Calculated properties

Task: estimate the harmonic transition-state theory on optB88-vdW//rev-vdW-DF2 result for CH2NC(CH3)NC* dissociation to CHNC(CH3)NC* + H* at the (10-15) surface of ruthenium (remark: the same calculation in rev-vdW-DF2 missed its lab check on barriers).
Answer: log₁₀ of the forward rate constant k_f (s⁻¹) at 200 °C 7.3, log₁₀ of the forward rate constant k_f (s⁻¹) at 300 °C 8.4, log₁₀ of the forward rate constant k_f (s⁻¹) at 400 °C 9.2 and log10 of the reverse rate coefficient in s⁻¹ per surface site at 300 °C, for unit coverages of the reacting species 7.1

Task: estimate the harmonic transition-state theory on optB88-vdW//rev-vdW-DF2 result for the ligand-elimination step Mo(CH2CHCH2)* + H* → Mo* + CH3CHCH2* on Mo(321) (remark: the same calculation in rev-vdW-DF2 missed its lab check on barriers; the saddle is only one stage's, and another may be higher; DFT didn't follow the whole path).
Answer: log10 of the forward rate constant in s⁻¹ at 200 °C, per site at unit coverages 0.4, log10 of the forward rate constant in s⁻¹ at 300 °C, per site at unit coverages 2.7, log10 of the forward rate constant in s⁻¹ at 400 °C, per site at unit coverages 4.3 and log10 of the reverse rate coefficient in s⁻¹ per surface site at 300 °C, for unit coverages of the reacting species 9.8